First-principles data

Sc4SbTe4 (space group C2/m), -2% uniaxial strain along [001]
functional: r2SCAN+D3(BJ)-ATM
average DOS within approximately ±0.2 eV of the Fermi level: 0.331 states/eV per atom
E$_{strained}$ − E$_{unstrained}$: 2.313 meV atom⁻¹
σ (uniaxial, tension positive): -1.372 GPa

monoclinic VPtGe (space group P2$_1$/m)
functional: BEEF-vdW
average DOS within approximately ±0.2 eV of the Fermi level: 0.566 states/eV per atom

MoCuAl (space group P4/nmm)
functional: WC
average DOS within approximately ±0.2 eV of the Fermi level: 0.403 states/eV per atom

tetragonal Pt$_5$SnSb (space group P4/mmm)
functional: hybrid DFT (HSE06)
average DOS within approximately ±0.2 eV of the Fermi level: 0.313 states/eV per atom

cubic Nb$_3$CrC$_4$ (space group Pm-3m), -1% biaxial strain in the (001) plane
functional: DFT (r2SCAN)
average DOS within approximately ±0.2 eV of the Fermi level: 0.303 states/eV per atom
near-E$_F$ spin polarization: 2.49 %
largest on-site spin moment: 2.304 μB
E$_{strained}$ − E$_{unstrained}$: 5.043 meV atom⁻¹
average in-plane stress (σ$_{xx}$ + σ$_{yy}$)/2 (tensile > 0): -7.663 GPa

orthorhombic NiCu (space group Amm2), on the lattice of RhCu
functional: DFT (PBEsol)
average DOS within approximately ±0.2 eV of the Fermi level: 1.323 states/eV per atom
near-E$_F$ spin polarization: -60.14 %
largest on-site spin moment: 0.403 μB
direction-averaged Drude plasma frequency: 3.739 eV
directionally averaged resistivity–mean free path product: 12.24 10⁻¹⁶ Ω m²

Ba2PtGa (space group R3m)
functional: DFT (r2SCAN)
average DOS within approximately ±0.2 eV of the Fermi level: 1.031 states/eV per atom

tetragonal HfMo$_2$VC$_4$ (space group I4/mmm), on the lattice of HfNb2VC4
functional: hybrid DFT (HSE06)
average DOS within approximately ±0.2 eV of the Fermi level: 0.446 states/eV per atom

hexagonal Ru$_5$Al$_3$ (space group P-6m2)
functional: WC
average DOS within approximately ±0.2 eV of the Fermi level: 0.699 states/eV per atom

tetragonal AgZrZn$_2$ (space group P4/mmm)
functional: vdW-DF-cx
average DOS within approximately ±0.2 eV of the Fermi level: 0.559 states/eV per atom
mean carrier speed at the Fermi energy: 5.736 10⁵ m/s

tetragonal BaMgIn$_3$ (space group I-4m2), +1% biaxial strain in the (001) plane
functional: r2SCAN+D3(BJ)-ATM+SOC
average DOS within approximately ±0.2 eV of the Fermi level: 0.321 states/eV per atom
E$_{strained}$ − E$_{unstrained}$: 1.529 meV atom⁻¹
average in-plane stress (σ$_{xx}$ + σ$_{yy}$)/2 (tensile > 0): 0.766 GPa

monoclinic WMoSiGe$_3$ (space group Cm), -0.5% uniaxial strain along [100]
functional: optB88-vdW
average DOS within approximately ±0.2 eV of the Fermi level: 0.187 states/eV per atom